Computed values

Compound	Symmetry	Case	Theory	Remark	Result	observed
CoCuAs	F-43m	-	rSCAN	-	density of states within about 0.2 eV of the Fermi energy 0.857 states/eV per atom; ⟨vF⟩ 4.404 10⁵ m/s	-
tetragonal FeCuCaGe2	I-4m2, tetragonal	+2.4% equibiaxial strain in (001), other strain components zero	optB88-vdW	not the ground state	density of states within about 0.2 eV of the Fermi energy 0.692 states/eV per atom; spin polarisation near the Fermi level -30.09 %; maximum site-projected spin moment 2.051 μ_B	-
A15 PtNb3	-	-	HISS	-	density of states within about 0.2 eV of the Fermi energy 0.931 states/eV per atom	-
tetragonal InPd2Pt	P4/mmm, tetragonal	-	LDA	-	density of states within about 0.2 eV of the Fermi energy 0.797 states/eV per atom; ⟨vF⟩ 3.702 10⁵ m/s	-
L12 GaFe3	-	-	SCAN	-	density of states within about 0.2 eV of the Fermi energy 0.419 states/eV per atom; ⟨vF⟩ 3.502 10⁵ m/s; spin polarisation near the Fermi level -51.73 %; maximum site-projected spin moment 2.517 μ_B	GaFe3 (Fm-3m): ordered moment 2.18 μB (for Fe, 298 K, site D)
tetragonal ZnRh2Hf2	P4/mbm, tetragonal	-	GGA-PBEsol	-	density of states within about 0.2 eV of the Fermi energy 0.777 states/eV per atom	-
tetragonal Co6BaAs2	P4/mmm, tetragonal	(001) biaxial strain, ε = +0.8%	GGA-PBEsol	-	density of states within about 0.2 eV of the Fermi energy 1.082 states/eV per atom; spin polarisation near the Fermi level -27.87 %; maximum site-projected spin moment 1.743 μ_B; average in-plane stress (tensile positive) 0.667 GPa	-
tetragonal Al8Co	I4/mmm, tetragonal	-	r²SCAN	-	density of states within about 0.2 eV of the Fermi energy 0.527 states/eV per atom	-